ZrPt6Ag (P4/mmm, No. 123), Zn at the Pt position (next to 4 Ag and 8 Pt), doped with 16.7% zinc by DFT-r2SCAN => DOS within ~0.4 eV of E_F 0.378 states/eV per atom
Sc2Ir3Rh3B4 (P2/m, No. 10) by r2SCAN-L => DOS within ~0.4 eV of E_F 0.406 states/eV per atom
Cu2In (Cmcm, No. 63), neutral Cu-on-In antisite, 36 atoms/cell by HSE12 => DOS within ~0.4 eV of E_F 0.214 states/eV per atom
LaPd2Al4Si (P4/nmm, No. 129) by TASK => DOS within ~0.4 eV of E_F 0.301 states/eV per atom